When PtSSe (Se/Pt/S, bottom to top) atop monolayer HfS2, AbC CaB stacking (sites labeled bottom to top, uppercase for anions and lowercase for cations, strained to the same lattice parameter) is calculated with HSE06-D3(BJ) on r²SCAN+rVV10 geometries (remark: not checked against measurements), the potential step (top vacuum minus bottom vacuum) is -718.4 mV.